Simulation summary

Crystal & Space group & System & Method & Remark & Result \\
\hline
Cr$_3$NiP$_4$ & Cc & - & PBEsol+DMFT & - & largest long-lived d-shell local moment in the paramagnetic state 0.819 μ_B; largest instantaneous d-shell moment m$_{inst}$ 2.064 μ_B; quasiparticle mass enhancement 1.620 \\
Cd$_2$Sn$_3$ZnO$_6$ & P4mm & - & r²SCAN & doubtful: it includes the strain energy of another functional's geometry & heat of formation -1.18 eV per atom \\
Na2FeSnS4 & Fmm2 & - & PBEsol & - & largest local magnetic moment (spin contribution) 3.166 μ_B \\
Ge$_3$SeTe$_2$ & Pmmn & +2% equibiaxial strain in (100) & GLLB-SC & - & theoretical smallest valence-to-conduction band gap at the same k-point 0.905 eV \\
La$_6$Co$_2$Pt & P$\bar{3}$1m & using the La$_6$Co$_2$Ni cell parameters & SOGGA & - & theoretical E$_{gap}$ 0.00 eV \\
Se2S & P1 & - & rev-vdW-DF2 & doubtful & harmonic mean of the directional hole effective masses 0.650 m_0 \\
GaAlN2 & Cm & - & LDA & - & harmonic mean of the directional hole effective masses 0.585 m_0 \\
Mg$_2$Au$_2$Ga & Immm & +1% equibiaxial strain in (010) & BLYP & doubtful: it relaxed to a cell whose proportions differ from the given one's by over 8% & cell volume per atom 20.7 Å^3/atom \\
ZrTaSnSe6 & Cm & - & HSE06 & - & theoretical E$_{gap}$ 0.00 eV \\
CsRbCaH$_4$ & Cmcm & - & PBEsol & - & heat of formation -0.36 eV per atom \\
NbMoSe$_4$ & P$\bar{3}$m1 & -1% strain applied along the [11$\bar{2}$0] axis & r²SCAN+D3(BJ) & - & density of states within about 0.4 eV of the Fermi energy 0.380 states/eV per atom; strain energy 1.143 meV/atom; uniaxial normal stress (compression negative) -1.567 GPa \\
scheelite LuVO$_4$ & - & (110) biaxial strain, ε$_∥$ = -3.6%, ε$_⊥$ = 0 & PBEsol & doubtful & harmonic mean of the directional hole effective masses 1.719 m_0 \\
BaZn$_2$Bi$_2$ & I4/mmm & ε = +1.5% along [110], all other strain components zero & MACE-MPA-0 (machine-learned potential) & - & strain energy 0.893 meV/atom; uniaxial normal stress (compression negative) 0.654 GPa \\
Ti3VN4 & Cmmm & - & GFN1-xTB (tight binding) & - & lowest zone-center optical phonon frequency (negative if imaginary) 24.52 cm^-1 \\
Sr2Ag2SeTeF2 & Cmm2 & - & PBEsol & doubtful & ε(0) 15.3 \\
AuGeSb & P2$_1$3 & - & r²SCAN & - & theoretical E$_{gap}$ 0.00 eV \\